Ba2RhIn2 (C2/m) / r²SCAN / electrons per atom (filled shells, Ba 5p) 5.9 / band centre from the Fermi level (filled shells, Ba 5p) -13.93 eV / electrons per atom (filled shells, Rh 4d) 8.7 / band centre from the Fermi level (filled shells, Rh 4d) -1.81 eV / electrons per atom (filled shells, In 5s) 1.5 / band centre from the Fermi level (filled shells, In 5s) -5.27 eV